| Formula | Symmetry | Functional | Formation energy per atom [eV/atom] |
|---|---|---|---|
| tetragonal AlNi9Fe2 | P4/mmm | DFT-r2SCAN | -0.2 |
| tetragonal AlGa3Zn4Ba2 | P-4m2 | DFT-r2SCAN | -0.4 |
| C19H12N2O2S | P-1 | r2SCAN+rVV10 | 0.0 |
| trigonal Ir3Zr2Sc | P-3m1 | DFT-r2SCAN | -0.9 |
| monoclinic Sr5Si2N6 | C2/m | DFT-r2SCAN | -1.2 |
| monoclinic PuLaBa2O6 | P2_1/c | DFT-r2SCAN | -3.3 |
| orthorhombic Co6CaGe6 | Immm | DFT-r2SCAN | -0.1 |
| trigonal Zn2Au2MgY | P-3m1 | DFT-r2SCAN | -0.6 |
| tetragonal Bi2AuBa7O2 | I4/mmm | r2SCAN+rVV10 | -1.6 |
| tetragonal InAu5Ca | I-4m2 | DFT-r2SCAN | -0.5 |
| monoclinic KRbCs2I4 | P2/m | r2SCAN+rVV10 | -1.7 |
| NiPt6Al2 | Fmmm | DFT-r2SCAN | -0.7 |
| orthorhombic GaLu3Se2 | Immm | DFT-r2SCAN | -1.5 |
| LiCaMnF6 | C2/c | r2SCAN+U | -3.4 |
| AgNiAuF6 | P-31c | r2SCAN+U | -1.5 |
| Na2MnIr2S6 | C2/m | DFT-r2SCAN | -0.8 |
| trigonal Ag3MgLa2 | P-3m1 | DFT-r2SCAN | -0.2 |
| monoclinic NpInRb2Br6 | P2_1/c | r2SCAN+rVV10 | -1.7 |
| PbSe6Br2 | C2/m | r2SCAN+rVV10 | -0.3 |
| orthorhombic Al3Nb3Ti2 | Pmmm | DFT-r2SCAN | -0.3 |
| tetragonal Al2Fe3W | P4/mmm | DFT-r2SCAN | -0.1 |
| orthorhombic AgCuLa3 | Cmcm | DFT-r2SCAN | -0.1 |
| tetragonal Al2Ir2Mn2TaHf | P-4m2 | DFT-r2SCAN | -0.6 |
| monoclinic Ga6Rh | C2/c | DFT-r2SCAN | -0.2 |
| C11H5F4NO | P-1 | r2SCAN+rVV10 | -0.5 |
| tetragonal PaLi4O5 | I4/m | DFT-r2SCAN | -2.6 |
| monoclinic Nb3Sc2Ge4 | P2_1/c | DFT-r2SCAN | -0.8 |
| trigonal Tc2CaBaO8 | P-3m1 | DFT-r2SCAN | -2.2 |
| Sc12Co5Sb | Immm | DFT-r2SCAN | -0.3 |
| tetragonal GaZn3Ag4Sr2 | P-4m2 | DFT-r2SCAN | -0.2 |
| monoclinic Ca4YbO10B3 | Cm | DFT-r2SCAN | -3.2 |
| orthorhombic Gd2SiO4Te | Pbcm | DFT-r2SCAN | -3.1 |